Computed values

According to r2SCAN+D3(BJ)-ATM, Pd6Zn2B [Fm-3m] has a density of electronic states g(E) within roughly 0.2 eV on either side of the Fermi level of 0.381 states/eV per atom.

According to optPBE-vdW, Cu4MnNiGe2S8 [Amm2, #38] (remark: doubtful: it includes the strain energy of another functional's geometry) has a mixing enthalpy with respect to I-42m Cu2MnGeS4 and I-42m Cu2NiGeS4 of -1.116 meV atom⁻¹.

At the GGA-PBEsol level, cadmium replacing zinc in BaPtZn [P63/mmc, #194] (on 1 of 12 sublattice sites) shows a substitution energy E_sub of 0.30 eV.

According to WC, NaAgTa2N4 [I-4, #82] has a calculated bandgap energy of 1.59 eV.

At the HSE level, a Li2IrSi3(10-10) slab [P63/mmc, #194] (thickness t = 12.9 Å) (remark: doubtful: it includes the strain energy of another functional's geometry) shows a surface formation energy of 0.99 J/m2.

At the TM level, cadmium replacing magnesium (site 3 of 3) in Mg5In6Ga [Immm, #71] (20% Cd-doped) shows a density of electronic states g(E) within roughly 0.4 eV on either side of the Fermi level of 0.398 states/eV per atom.

At the GGA-PBEsol level, a MgHf2Ni2(100) slab [P4/mbm, #127] (thickness t = 10.8 Å) shows an E_vac − E_F of 3.88 eV.

According to r2SCAN+rVV10, an ordered BaSn0.5Ge0.5(010) slab [Amm2, #38] (thickness t = 5.2 Å) has an E_vac − E_F of 1.96 eV.

At the HSE level, a MgZr2Ti(110) slab [P4/mmm, #123] (thickness t = 4.3 Å) shows an E_vac − E_F of 3.53 eV.

According to rVV10, Ga2SnI6 [R3] has an electron effective mass m* of 0.41 m0.

According to HSE, Sn2Ge3Se2Te3 [R3m, #160] has a calculated bandgap energy of 0.38 eV.

At the GGA-PBEsol level, a BeHgS2(11-20) slab [R3m, #160] (thickness t = 5.6 Å) shows an ionisation energy of 5.98 eV.

At the HSE12 level, a neutral Ge vacancy in a sheet of PdGeSe4 (36-atom cell) shows a calculated largest energy gap near the Fermi level of 0.662 eV and a calculated electronic gap between occupied and empty levels of 0.662 eV.

At the PET-OMat-S (machine-learned potential) level, Ba2Mg4Te5S [C2, #5] shows a cell volume per atom of 32.1 Å3/atom.

At the HISS level, a Ga4GeSb2Te(100) slab [I-42m, #121] (thickness t = 15.1 Å) shows an ionisation energy of 4.67 eV.

According to BEEF-vdW, carbon replacing nitrogen in Mn3GaN [R-3m, #166] (on 1 of 7 sublattice sites) has a density of electronic states g(E) within roughly 0.4 eV on either side of the Fermi level of 0.759 states/eV per atom, a spin polarisation in the vicinity of the Fermi level of -20.68 %, a total spin moment per cell of 21.64 μB and a max. atomic spin moment m_s of 1.114 μB.

According to GGA-PBEsol, Na3NbSe4 [I-43m, #217] has a directional harmonic mean hole mass ⟨1/m_h*⟩⁻¹ of 0.605 m0, a Hill shear modulus of 3.23 GPa, an E_Hill of 9.25 GPa, a c11 of 41.76 GPa and a c12 of 13.22 GPa.

At the HSE12 level, a Sn2MnTe4(100) slab [C2/m, #12] (thickness t = 6.8 Å) (remark: doubtful: this k-mesh is coarse for a metal) shows an E_vac − E_F of 4.44 eV.

According to r2SCAN+SOC, a Zr2PdGa(110) slab [P4/mmm, #123] (thickness t = 8.5 Å) has an E_vac − E_F of 3.81 eV.

At the r²SCAN level, Sr4FeSbO8 [Cmmm, #65] (remark: not the ground state) shows a lattice parameter a of 5.603 angstrom, a b lattice parameter of 12.58 angstrom and a lattice constant c of 5.600 angstrom.

At the GGA-PBEsol level, Sr2ZnGa2 [C2/m, #12] shows an E_form of -0.38 eV atom⁻¹.

At the HSE level, cadmium replacing vanadium in MgV2O5 [Cmcm, #63] (12.5% Cd-doped) (remark: doubtful) shows a calculated largest energy gap near the Fermi level of 1.420 eV.

At the HSE level, a neutral nitrogen vacancy defect (next to 2 V and 4 W) in VW3N4 [Pmm2, #25] (32-site supercell) shows a density of electronic states g(E) within roughly 0.4 eV on either side of the Fermi level of 0.341 states/eV per atom.

According to PET-OMAD-S (machine-learned potential), Hf4Nb3WC6 [P1] has an E_form of -0.78 eV atom⁻¹.

According to r²SCAN, germanium replacing gallium in Ag2Ga2S3Te [C2, #5] (on 1 of 8 sublattice sites) has a substitution energy E_sub of 2.03 eV.

According to GGA-PBEsol, a (001) film of WCr2 (about 13 Å thick) has a density of electronic states g(E) within roughly 0.2 eV on either side of the Fermi level of 0.814 states/eV per atom, a spin polarisation in the vicinity of the Fermi level of 9.07 % and a max. atomic spin moment m_s of 1.920 μB.

According to HSE, Sr4Mg2In6Al7Cd [C2, #5] (close dopant pair) (remark: doubtful: it includes the strain energy of another functional's geometry) has a pair binding energy (negative = bound) of 0.137 eV.

According to GGA-PBEsol, Ti substituting for Yb in YbCo2 [Fd-3m] (12.5% Ti) (remark: doubtful; 4f moments left out) has a density of electronic states g(E) within roughly 0.4 eV on either side of the Fermi level of 1.287 states/eV per atom, a spin polarisation in the vicinity of the Fermi level of -42.25 % and a total spin moment per cell of 11.17 μB.

According to BEEF-vdW, a (100) film of HfTaSi (about 11 Å thick (on the ordered crystal's own axes), with Mo for the outermost Ta) has a density of electronic states g(E) within roughly 0.2 eV on either side of the Fermi level of 0.659 states/eV per atom.

According to MACE-MPA-0+D3(BJ) (machine-learned potential), a neutral selenium vacancy defect (site 2 of 2) in AsSeS [P1, #1] (36-site supercell, all Δμ = 0 relative to the elemental phases) has a formation energy E_f of 0.22 eV.

According to r²SCAN, lead replacing indium (site 2 of 2) in In2Al5As5Sb2 [Cm, #8] (on 1 of 6 sublattice sites) (remark: doubtful) has a total spin moment per cell of 0.333 μB and a max. atomic spin moment m_s of 0.050 μB.

At the HSE level, a neutral antimony vacancy defect (3-fold site) in Ba3Sc2Sb4 [C2/m, #12] (36-site supercell, all Δμ = 0 relative to the elemental phases) (remark: doubtful: it includes the strain energy of another functional's geometry) shows a formation energy E_f of 3.75 eV.